HfTi₂Au₂NiAl₃ [Amm2] | PBEsol | bulk modulus: 149 GPa
Ti₂NbAl₉ [P3̄m1] | r²SCAN | bulk modulus: 122 GPa
LaNiRuGe2 [I-4m2] | MACE-MPA-0 (machine-learned potential) | bulk modulus: 88 GPa
NaInSTe [Cc] | PBEsol | bulk modulus: 23 GPa